DFT results

According to DFT-PBEsol, KTlS2 (space group I4/mcm) has a highest zone-centre vibration of the computed cell of 298.1 cm⁻¹.

At the DFT-r2SCAN level, ordered Cs0.5Rb0.5NaZr0.5Ti0.5O3 (space group Amm2) shows a highest zone-centre vibration of the computed cell of 785.4 cm⁻¹ and an energy of mixing from CsRbNa2Ti2O6 and CsRbNa2Zr2O6 in the Amm2 structure of 6.862 meV/atom.

At the PET-OMat-S (machine-learned potential) level, MnPt (space group Pmma) (remark: doubtful: it relaxed to a cell whose proportions differ from the given one's by over 8%) shows a highest zone-centre vibration of the computed cell of 226.4 cm⁻¹.

According to DFT-PBEsol, ordered Pb2SnSe0.5S0.5Te2 (space group C2) (remark: doubtful: it relaxed to a cell whose proportions differ from the given one's by over 8%) has a highest zone-centre vibration of the computed cell of 150.8 cm⁻¹ and an energy of mixing from Pb2SnSeTe2 and Pb2SnSTe2 in the Imm2 structure of 0.200 meV/atom.

At the DFT-r2SCAN level, InGaGe2O7 (space group Imma) shows a highest zone-centre vibration of the computed cell of 885.3 cm⁻¹.

According to DFT-PBEsol, PTaO4 (space group Amm2) has a highest zone-centre vibration of the computed cell of 1087 cm⁻¹.

At the PET-OMat-S (machine-learned potential) level, CrP4 (space group Immm) shows a highest zone-centre vibration of the computed cell of 411.4 cm⁻¹.

At the DFT-HSE06 level, ordered In0.25Al0.75As (space group I-42m) shows a highest zone-centre vibration of the computed cell of 374.7 cm⁻¹.

At the DFT-PBEsol level, KH2N (space group Cm) shows a highest zone-centre vibration of the computed cell of 3360 cm⁻¹.

At the PET-OMat-S (machine-learned potential) level, ScGe2SbSe4S (space group Cm) shows a highest zone-centre vibration of the computed cell of 275.1 cm⁻¹.

At the DFT-r2SCAN level, CsKBaMnBr6 (space group P3m1) shows a highest zone-centre vibration of the computed cell of 182.7 cm⁻¹ and a largest spin moment on one atom of 4.615 μB.

At the vdW-DF3-opt1 level, LiAg2Al3Te6 (space group P31m) shows a highest zone-centre vibration of the computed cell of 335.2 cm⁻¹ and an energy of mixing from AgAlTe2 and LiAlTe2 in the P3m1 structure of -1.11 meV/atom.

At the DFT-HSE06 level, orthorhombic ZnSnN2 (space group Pna21) shows a highest zone-centre vibration of the computed cell of 690.4 cm⁻¹.

At the DFT-HSE06 level, SrMg2Sb2 (space group I4/mmm) shows a highest zone-centre vibration of the computed cell of 313.8 cm⁻¹.

According to SevenNet-l3i5 (machine-learned potential), Zr2Ag2AlGa (space group P-6m2) has a highest zone-centre vibration of the computed cell of 286.6 cm⁻¹.

At the MACE-MPA-0 (machine-learned potential) level, Ca2YSe3 (space group C2/m) shows a highest zone-centre vibration of the computed cell of 194.6 cm⁻¹.

At the DFT-r2SCAN level, HfGeO4 (space group I41/amd) shows a highest zone-centre vibration of the computed cell of 921.5 cm⁻¹.

According to DFT-r2SCAN, NaZn2AlSe3S (space group Cm) has a highest zone-centre vibration of the computed cell of 420.9 cm⁻¹.

According to PET-OMat-S (machine-learned potential), Cu3Co (space group Pm-3m) has a highest zone-centre vibration of the computed cell of 264.2 cm⁻¹.

According to DFT-r2SCAN, MgSnO3 (space group Imma) has a highest zone-centre vibration of the computed cell of 747.7 cm⁻¹.

At the DFT-PBEsol level, CaFeOS (space group P21) (+2.4% biaxial strain in the (100) plane, other dimensions held) shows a highest zone-centre vibration of the computed cell of 549.4 cm⁻¹, a largest spin moment on one atom of 2.842 μB, an energy relative to the unstrained cell of 10.00 meV/atom and a mean in-plane stress, positive in tension of 3.822 GPa.

According to DFT-r2SCAN, In2SiGeO7 (space group P21) has a highest zone-centre vibration of the computed cell of 1140 cm⁻¹.

According to DFT-HSE06, LaCo3Al2 (space group P6/mmm) (remark: doubtful) has a highest zone-centre vibration of the computed cell of 366.1 cm⁻¹.

According to PET-OMAD-S (machine-learned potential), SrAs2Se3S (space group P1) has a highest zone-centre vibration of the computed cell of 360.1 cm⁻¹ and an energy of mixing from SrAs2S4 and SrAs2Se4 in the P1 structure of -11.07 meV/atom.

At the DFT-r2SCAN level, Cs2SbF5 (space group Cmcm) shows a highest zone-centre vibration of the computed cell of 530.0 cm⁻¹.

At the DFT-r2SCAN level, Rb2KInI2Br2 (space group P2/m) shows a highest zone-centre vibration of the computed cell of 130.3 cm⁻¹ and an energy of mixing from Rb2KInBr4 and Rb2KInI4 in the P2/m structure of 15.34 meV/atom.

At the DFT-r2SCAN level, BaSr2NiS4 (space group C2/c) (remark: not the ground state) shows a highest zone-centre vibration of the computed cell of 373.0 cm⁻¹ and a largest spin moment on one atom of 1.304 μB.

According to DFT-PBEsol, In2ZnSiTe4 (space group I-42m) has a highest zone-centre vibration of the computed cell of 327.6 cm⁻¹.

According to r2SCAN+D3(BJ), Ca4AsSe2Cl (space group I4/mmm) has a highest zone-centre vibration of the computed cell of 226.6 cm⁻¹.

At the PET-MAD-S 1.6+D3(BJ) (machine-learned potential) level, ordered LaSe0.5S0.5At (space group Cm) shows a highest zone-centre vibration of the computed cell of 250.7 cm⁻¹ and an energy of mixing from LaSAt and LaSeAt in the R-3m structure of 9.258 meV/atom.

According to SevenNet-0 (machine-learned potential), CrTiAs2 (space group P-3m1) (on the lattice of CrHfAs2) has a highest zone-centre vibration of the computed cell of 214.2 cm⁻¹.

At the SevenNet-0+D3(BJ) (machine-learned potential) level, CsLi2Cl3 (space group Immm) (remark: doubtful: it relaxed to a cell whose proportions differ from the given one's by over 8%) shows a highest zone-centre vibration of the computed cell of 355.1 cm⁻¹.